Q: What does r2SCAN+rVV10 give for NpO2Br (space group P21/m)?
A: The theoretical band gap is 1.03 eV.